With r²SCAN, we obtain for ZnLiHB2O5 in P1 an electronic permittivity by r2SCAN of 2.58.
Calculations on Sr2BN2(N3) in P2/m with r²SCAN yield an electronic permittivity by r2SCAN of 3.43.
Calculations on Na3Si5B3O16 in P2_1 with r²SCAN yield an electronic permittivity by r2SCAN of 2.41.
Calculations on AgBS2 in I-42d with r²SCAN yield an electronic permittivity by r2SCAN of 7.04.